Ag4AlIn3Se8 [C2] by HSE06 => mass per unit volume 5.445 g cm⁻³, average nearest-neighbor distance 2.553 Å, a-axis lattice constant 8.666 Å, length of lattice vector b 11.65 Å, lattice parameter c 8.669 Å, interaxial angle β in the conventional cell 89.99 degrees
tetragonal lanthanum orthoantimonate [#88] by HSE06 => mass per unit volume 6.284 g cm⁻³, average nearest-neighbor distance 1.990 Å, a-axis lattice constant 5.416 Å, lattice parameter c 11.70 Å, average distance from Sb to its 4 nearest neighbors 1.891 Å
Sr3CaCd4P6 [Cm] by HSE06 => mass per unit volume 4.631 g cm⁻³, average nearest-neighbor distance 2.684 Å, a-axis lattice constant 16.12 Å, length of lattice vector b 4.317 Å, lattice parameter c 11.97 Å, interaxial angle β in the conventional cell 126.1 degrees
monoclinic Sn$_{2}$ReWS$_{6}$Se$_{2}$ [#8] by r²SCAN+D3(BJ) => mass per unit volume 6.244 g cm⁻³, average nearest-neighbor distance 2.449 Å, a-axis lattice constant 24.76 Å, length of lattice vector b 3.359 Å, lattice parameter c 6.309 Å, interaxial angle β in the conventional cell 103.9 degrees
orthorhombic HfZr$_{2}$Ni$_{4}$Ge$_{2}$Si$_{2}$ [#71] by r2SCAN => mass per unit volume 8.335 g cm⁻³, average nearest-neighbor distance 2.466 Å, a-axis lattice constant 3.867 Å, length of lattice vector b 6.410 Å, lattice parameter c 12.81 Å, average distance from Zr to its 6 nearest neighbors 2.789 Å
triclinic HfSnS$_{2}$SeTe [#1] by r²SCAN+D3(BJ) => mass per unit volume 5.987 g cm⁻³, average nearest-neighbor distance 2.605 Å, a-axis lattice constant 7.360 Å, length of lattice vector b 7.388 Å, lattice parameter c 7.509 Å, average distance from Hf to its 6 nearest neighbors 2.668 Å
rhombohedral Cs$_{3}$K$_{2}$NaP$_{3}$H$_{3}$ [#146] by HSE06 => mass per unit volume 2.667 g cm⁻³, average nearest-neighbor distance 2.322 Å, a-axis lattice constant 9.350 Å, lattice parameter c 14.70 Å, average distance from Na to its 6 nearest neighbors 3.161 Å, average distance from K to its 6 nearest neighbors 3.257 Å
monoclinic ordered Sn$_{0.25}$Si$_{0.75}$ [#8] by PBEsol => mass per unit volume 3.341 g cm⁻³, average nearest-neighbor distance 2.404 Å, a-axis lattice constant 11.17 Å, length of lattice vector b 4.016 Å, lattice parameter c 13.49 Å, interaxial angle β in the conventional cell 91.11 degrees
Fe2Co3Sb4 [Cm] by PBEsol => mass per unit volume 8.558 g cm⁻³, average nearest-neighbor distance 2.487 Å, a-axis lattice constant 13.19 Å, length of lattice vector b 3.440 Å, lattice parameter c 9.304 Å, interaxial angle β in the conventional cell 134.5 degrees
orthorhombic W$_{8}$Ru$_{6}$CoNi [#65] by r2SCAN => mass per unit volume 15.86 g cm⁻³, average nearest-neighbor distance 2.705 Å, a-axis lattice constant 5.501 Å, length of lattice vector b 15.21 Å, lattice parameter c 5.492 Å, average distance from Co to its 12 nearest neighbors 2.711 Å
tetragonal CuAuLi$_{8}$ [#88] by r2SCAN => mass per unit volume 3.287 g cm⁻³, average nearest-neighbor distance 2.717 Å, a-axis lattice constant 8.800 Å, lattice parameter c 8.247 Å, average distance from Au to its 12 nearest neighbors 2.794 Å, average distance from Cu to its 12 nearest neighbors 2.802 Å
MgY2Cd4 [C2/m] by r2SCAN => mass per unit volume 6.391 g cm⁻³, average nearest-neighbor distance 2.948 Å, a-axis lattice constant 10.87 Å, length of lattice vector b 4.755 Å, lattice parameter c 6.996 Å, interaxial angle β in the conventional cell 110.5 degrees
TaAlCu4 [F-43m] by r2SCAN => mass per unit volume 9.764 g cm⁻³, average nearest-neighbor distance 2.540 Å, a-axis lattice constant 6.799 Å, average distance from Cu to its 6 nearest neighbors 2.404 Å
tetragonal WRu$_{4}$ [#87] by r2SCAN => mass per unit volume 13.87 g cm⁻³, average nearest-neighbor distance 2.658 Å, a-axis lattice constant 6.072 Å, lattice parameter c 3.821 Å, average distance from Ru to its 12 nearest neighbors 2.708 Å
monoclinic Ta$_{2}$MnFe$_{7}$Cd$_{2}$ [#6] by PBEsol => mass per unit volume 11.16 g cm⁻³, average nearest-neighbor distance 2.516 Å, a-axis lattice constant 4.772 Å, length of lattice vector b 4.768 Å, lattice parameter c 6.750 Å, interaxial angle β in the conventional cell 90.03 degrees
Mn2FeCo7 [P1] by PBEsol => mass per unit volume 8.852 g cm⁻³, average nearest-neighbor distance 2.386 Å, a-axis lattice constant 4.616 Å, length of lattice vector b 4.619 Å, lattice parameter c 6.078 Å, average distance from Fe to its 8 nearest neighbors 2.400 Å
Na2SnICl3 [Amm2] by PBEsol => mass per unit volume 3.316 g cm⁻³, average nearest-neighbor distance 2.857 Å, a-axis lattice constant 4.126 Å, length of lattice vector b 12.12 Å, lattice parameter c 7.968 Å, average distance from I to its 4 nearest neighbors 3.202 Å
rhombohedral Na$_{2}$LiMoO$_{3}$F$_{3}$ [#146] by PBEsol => mass per unit volume 3.401 g cm⁻³, average nearest-neighbor distance 1.970 Å, a-axis lattice constant 5.332 Å, lattice parameter c 15.10 Å, average distance from Na to its 6 nearest neighbors 2.339 Å, average distance from Li to its 6 nearest neighbors 2.124 Å
orthorhombic Sn$_{2}$SbTe$_{4}$ [#43] by r2SCAN => mass per unit volume 5.955 g cm⁻³, average nearest-neighbor distance 2.995 Å, a-axis lattice constant 14.82 Å, length of lattice vector b 14.96 Å, lattice parameter c 8.746 Å, average distance from Te to its 4 nearest neighbors 3.093 Å
monoclinic tungsten sulfoselenide [#12] by r²SCAN+D3(BJ) => mass per unit volume 8.440 g cm⁻³, average nearest-neighbor distance 2.444 Å, a-axis lattice constant 26.19 Å, length of lattice vector b 3.233 Å, lattice parameter c 5.588 Å, interaxial angle β in the conventional cell 101.2 degrees
hexagonal YZnAl [#189] by PBEsol => mass per unit volume 5.116 g cm⁻³, average nearest-neighbor distance 2.759 Å, a-axis lattice constant 6.944 Å, lattice parameter c 4.227 Å, average distance from Y to its 15 nearest neighbors 3.248 Å
tetragonal CsRb$_{3}$Ba$_{4}$As$_{2}$Sb$_{2}$ [#107] by HSE06 => mass per unit volume 3.814 g cm⁻³, average nearest-neighbor distance 3.405 Å, a-axis lattice constant 8.259 Å, lattice parameter c 17.00 Å, average nearest-neighbor distance for cesium atoms 3.609 Å, average nearest-neighbor distance for rubidium atoms 3.519 Å
monoclinic Sr$_{2}$SO$_{5}$ [#5] by r2SCAN => mass per unit volume 3.849 g cm⁻³, average nearest-neighbor distance 1.790 Å, a-axis lattice constant 6.396 Å, length of lattice vector b 6.392 Å, lattice parameter c 6.065 Å, interaxial angle β in the conventional cell 90.58 degrees
Mn3Ir3Co3PbSi2 [Imm2] by PBEsol => mass per unit volume 12.69 g cm⁻³, average nearest-neighbor distance 2.461 Å, a-axis lattice constant 3.931 Å, length of lattice vector b 11.83 Å, lattice parameter c 6.649 Å, average distance from Pb to its 8 nearest neighbors 2.732 Å
orthorhombic Fe$_{13}$InGa$_{2}$ [#38] by r2SCAN => mass per unit volume 8.099 g cm⁻³, average nearest-neighbor distance 2.467 Å, a-axis lattice constant 8.303 Å, length of lattice vector b 5.734 Å, lattice parameter c 8.443 Å, average distance from Ga to its 14 nearest neighbors 2.716 Å
tetragonal NaAlSe$_{2}$ [#122] by PBEsol => mass per unit volume 3.340 g cm⁻³, average nearest-neighbor distance 2.517 Å, a-axis lattice constant 6.642 Å, lattice parameter c 9.372 Å, average distance from Na to its 4 nearest neighbors 2.894 Å
orthorhombic Bi$_{2}$Sb$_{2}$SeTe$_{5}$ [#44] by r2SCAN => mass per unit volume 7.073 g cm⁻³, average nearest-neighbor distance 3.031 Å, a-axis lattice constant 4.329 Å, length of lattice vector b 6.381 Å, lattice parameter c 23.43 Å, average distance from Sb to its 6 nearest neighbors 3.176 Å
tetragonal Ti$_{12}$CuNi$_{3}$ [#139] by r2SCAN => mass per unit volume 5.534 g cm⁻³, average nearest-neighbor distance 2.663 Å, a-axis lattice constant 5.915 Å, lattice parameter c 13.96 Å, average distance from Cu to its 12 nearest neighbors 2.738 Å, average distance from Ni to its 12 nearest neighbors 2.726 Å
monoclinic ordered Mn$_{8}$Si$_{0.5}$Ge$_{0.5}$ [#12] by r2SCAN => mass per unit volume 8.449 g cm⁻³, average nearest-neighbor distance 2.365 Å, a-axis lattice constant 8.203 Å, length of lattice vector b 7.422 Å, lattice parameter c 6.992 Å, interaxial angle β in the conventional cell 115.2 degrees
monoclinic Ga$_{4}$AlIn$_{3}$As$_{4}$Sb$_{4}$ [#8] by r2SCAN => mass per unit volume 5.220 g cm⁻³, average nearest-neighbor distance 2.596 Å, a-axis lattice constant 14.99 Å, length of lattice vector b 8.572 Å, lattice parameter c 8.735 Å, interaxial angle β in the conventional cell 125.5 degrees
trigonal SrFeOsO$_{6}$ [#149] by PBEsol (remark: doubtful) => mass per unit volume 6.097 g cm⁻³, average nearest-neighbor distance 1.941 Å, a-axis lattice constant 5.078 Å, lattice parameter c 5.240 Å, average distance from Os to its 6 nearest neighbors 1.917 Å, average distance from Fe to its 6 nearest neighbors 1.863 Å
orthorhombic Ta$_{2}$WSn [#40] by r2SCAN => mass per unit volume 15.45 g cm⁻³, average nearest-neighbor distance 2.684 Å, a-axis lattice constant 5.234 Å, length of lattice vector b 7.392 Å, lattice parameter c 7.385 Å, average distance from W to its 14 nearest neighbors 3.038 Å